BaLa3Ru (C2/m)
functional: r²SCAN
mean Bader charge (Ba): 0.59 e
mean Bader charge (La): 0.46 e
mean Bader charge (Ru): -1.98 e

PrAl2Si2 (P-3m1)
functional: r²SCAN
mean Bader charge (Pr): 1.44 e
mean Bader charge (Al): 1.78 e
mean Bader charge (Si): -2.50 e

CaW2B6 (Immm)
functional: r²SCAN
mean Bader charge (Ca): 1.38 e
mean Bader charge (W): 1.01 e
mean Bader charge (B): -0.57 e

La2Rh3PtSn4 (P-4m2)
functional: r²SCAN
mean Bader charge (La): 1.62 e
mean Bader charge (Rh): -1.04 e
mean Bader charge (Pt): -1.16 e
mean Bader charge (Sn): 0.26 e

MgCdIn4S8 (R3m)
functional: r²SCAN
mean Bader charge (Mg): 1.70 e
mean Bader charge (Cd): 0.96 e
mean Bader charge (In): 1.45 e
mean Bader charge (S): -1.06 e

Sn4As3Se (C2/m)
functional: r2SCAN+rVV10
mean Bader charge (Sn): 0.78 e
mean Bader charge (As): -0.76 e
mean Bader charge (Se): -0.84 e

SrMgSi (P63/mmc)
functional: r²SCAN
mean Bader charge (Sr): 1.35 e
mean Bader charge (Mg): 1.39 e
mean Bader charge (Si): -2.74 e

Ra2La2Cu2Ti2O11 (P4/mmm)
functional: r2SCAN+U
mean Bader charge (Ra): 1.62 e
mean Bader charge (La): 2.15 e
mean Bader charge (Cu): 1.08 e
mean Bader charge (Ti): 2.36 e
mean Bader charge (O): -1.31 e